First-principles data

| Compound | Case | Theory | Calculated smallest direct gap [eV] |
|---|---|---|---|
| InSe | sheet, +0.8% uniaxial strain along a shortest lattice vector | GLLB-SC | 2.636 |